Computed values

When rhombohedral NaTmS2 (R-3m, rhombohedral) (for T = 600 K) is calculated with DFT-r2SCAN, the frequency ω at which the normalized cumulative κ_L of 100 nm grains reaches 50% is 75 1/cm and the frequency ω at which the normalized cumulative κ_L of 100 nm grains reaches 90% is 148 1/cm.

We ran DFT-r2SCAN on the Sc 2p core level of GdScO3 (Pnma) (reference: scandium, in space group 194) and found that its BE relative to the VBM is 397.96 eV, its core-level shift (CLS) is -0.34 eV, its core-level binding energy shift due to initial-state effects is -2.95 eV and its final-state part of the XPS binding energy shift is 2.60 eV.

When SrLaMo2O8 (I-4) (at 300 K) is calculated with r²SCAN+U, the median mean free path of heat carriers is 23 nm, the median phonon group velocity (heat-carrying modes) is 2.6 km s⁻¹ and the median τ of heat-carrying phonons is 6.4 ps.

When rhombohedral Ca4GeSi (R-3m, rhombohedral) is calculated with DFT-r2SCAN, the frequency of the most intense Raman mode is 194 1/cm, the strongest Raman peak area as % of total spectral area is 55, the scattering efficiency of the strongest Raman line is 770 ×10⁻⁹ per cm per sr, the total Raman scattering efficiency S is 1400 ×10⁻⁹ per cm per sr and the average ion-clamped dielectric constant is 9.75.

We ran DFT-r2SCAN on orthorhombic BaAl4S7 (Pmn2_1, orthorhombic) and found that its phonon cutoff frequency is 555 1/cm, its highest LO phonon frequency at Γ is 555 1/cm, its mean phonon frequency is 261 1/cm, its Debye characteristic temperature from the first moment of the phonon spectrum is 501 K, its width of the widest forbidden frequency range between phonon bands is 25 1/cm and its ZPE is 48.6 meV atom⁻¹.

We ran r²SCAN and HSE06 on Sr3O2(AsO4) (Cmc21) (remark: signs depend on the cell's orientation) and found that its piezo constant e15 is 0.09 C/m², its piezo constant e24 is -0.12 C/m², its piezo constant e31 is -0.15 C/m², its piezo constant e32 is -0.35 C/m² and its piezo constant e33 is -0.38 C/m².

When electrons in cubic Ba6ZrO8 (Fm-3m, cubic) is calculated with r²SCAN with spin–orbit coupling, the Seebeck coefficient at 600 K and a carrier concentration of 1e+18 cm⁻³ is -590 μV K⁻¹, the Seebeck coefficient at 600 K and a carrier concentration of 1e+19 cm⁻³ is -394 μV K⁻¹, the Seebeck coefficient at 600 K and a carrier concentration of 1e+20 cm⁻³ is -223 μV K⁻¹ and the Seebeck coefficient at 600 K and a carrier concentration of 1e+21 cm⁻³ is -107 μV K⁻¹.

When MnGa2AlS6 (C2/c) (at 300 K) is calculated with DFT-r2SCAN, the lattice contribution to the thermal conductivity is 4.7 W/mK, the monoisotopic lattice thermal conductivity is 4.7 W/mK, the phonon thermal conductivity for a grain size of 100 nm is 2.4 W/mK, the lattice thermal diffusivity is 2.4 mm²/s, the C_V/V is 1.92 MJ/(m³ K) and the heat-capacity-weighted anharmonic linewidth (% of frequency) is 2.8.

We ran DFT-r2SCAN on triclinic Ca4P6O19 (P-1, triclinic) and found that its ω_LO,max is 1331 1/cm.

When wurtzite AlSb (P6_3mc, hexagonal) is calculated with r²SCAN+rVV10 and r²SCAN (remark: signs depend on the cell's orientation), the piezo constant e15 is 0.00 C/m², the piezo constant e31 is 0.02 C/m² and the piezo constant e33 is -0.10 C/m².

We ran DFT-r2SCAN on zinc blende CdS and found that its fixed-lattice dE_VBM/dT at room temperature is 0.23 meV/K, its zero-point renormalization of the valence band maximum at fixed lattice parameters is 51 meV and its electron–phonon renormalisation of the valence band maximum at room temperature with fixed lattice parameters is 102 meV.

When trigonal Ca2SnS3 (P-3m1, trigonal) is calculated with DFT-HSE06, the ε_∞ is 6.23, the real part of the refractive index is 2.50, the linear birefringence is 0.120, the below-gap reflectance is 0.183 and the α_e is 21.7 Å³ per formula unit.

We ran DFT-r2SCAN on monoclinic HgCd4O5 (C2/m, monoclinic) and found that its RMS atomic displacement (Hg, a axis, 298 K) is 0.086 angstrom, its √⟨u_b²⟩ of Hg at 298 K is 0.090 angstrom, its u_rms,∥c(Hg, 298 K) is 0.085 angstrom, its RMS atomic displacement (Cd, a axis, 298 K) is 0.083 angstrom, its √⟨u_b²⟩ of Cd at 298 K is 0.085 angstrom and its u_rms,∥c(Cd, 298 K) is 0.083 angstrom.

When tetragonal Ca3Mn2Ge3O12 garnet is calculated with r²SCAN+U, the average on-site force constant of Ca is 137 N/m, the average on-site force constant of Mn is 305 N/m, the average on-site force constant of Ge is 550 N/m and the average on-site force constant of O is 230 N/m.

We ran DFT-r2SCAN on monoclinic La3SbO3 (C2/m, monoclinic) (for T = 300 K) and found that its κ_L along a is 2.1 W/mK, its κ_lat (b axis) is 3.8 W/mK and its c-axis phonon thermal conductivity k_ph is 1.8 W/mK.

When monoclinic Ca2MoO5 (C2, monoclinic) is calculated with DFT-r2SCAN, the Δa/a_0 in percent at a ΔV/V_0 of 1% is 0.35, the axial strain ε_b (%) at a volume strain of 1% is 0.49 and the percentage lattice strain Δc/c at 1% volume dilatation is 0.18.

When orthorhombic Sn(SCN)F (Pnma, orthorhombic) is calculated with r²SCAN+rVV10 (remark: without LO-TO splitting), the highest Γ-point phonon frequency is 2147 1/cm.

When monoclinic AsS2 (C2, monoclinic) is calculated with r²SCAN+rVV10, the phonon cutoff frequency is 494 1/cm, the mean phonon frequency is 212 1/cm, the Debye characteristic temperature from the first moment of the phonon spectrum is 407 K, the width of the widest forbidden frequency range between phonon bands is 90 1/cm, the ZPE is 39.4 meV atom⁻¹ and the specific heat at constant volume at 298 K is 0.482 J/(g K).

We ran r²SCAN with spin–orbit coupling on electrons in trigonal CdZn4S5 (P3m1, trigonal) and found that its Seebeck coefficient at 600 K and a carrier concentration of 1e+18 cm⁻³ is -389 μV K⁻¹, its Seebeck coefficient at 600 K and a carrier concentration of 1e+19 cm⁻³ is -196 μV K⁻¹ and its Seebeck coefficient at 600 K and a carrier concentration of 1e+20 cm⁻³ is -45 μV K⁻¹.

When Dy3NiGaS7 (P63) is calculated with DFT-r2SCAN, the u_rms,∥c(S, 298 K) is 0.087 angstrom and the u_rms,⊥c(S, 298 K) is 0.088 angstrom.

When rhombohedral Bi2MnTe4 (R-3m, rhombohedral) is calculated with r²SCAN+rVV10, the Δa/a_0 in percent at a ΔV/V_0 of 1% is 0.20 and the percentage lattice strain Δc/c at 1% volume dilatation is 0.60.

We ran DFT-r2SCAN on rhombohedral K2Zr(BO3)2 (R-3m, rhombohedral) and found that its specific heat at constant volume at 298 K is 0.652 J/(g K).

When the Sr 3d5/2 core level of Sr4Nb3VO12 (Im-3m) is calculated with r²SCAN+U, the E_B referred to the Fermi level is 135.25 eV.

We ran DFT-r2SCAN on orthorhombic LiP5 (Pna2_1, orthorhombic) and found that its one-dimensional rms displacement of Li atoms at 0 K is 0.124 angstrom and its one-dimensional rms displacement of P atoms at 0 K is 0.052 angstrom.